DFT results

Crystal & Space group & Theory & Remark & Mixing energy relative to GaAlBP3 and GaAlBAs3 in the Imm2 structure [meV per atom] \\
\hline
Ga2Al2B2As5P & C2, #5 & vdW-DF2 & doubtful: it includes the strain energy of another functional's geometry & 12.91 \\
GaAlBAs2P & C2, #5 & vdW-DF2 & doubtful: it includes the strain energy of another functional's geometry & 13.99 \\